First-principles data

## CsKPtTe2 in Cmcm, No. 63
HSE06 results
calculated band gap: 0.41 eV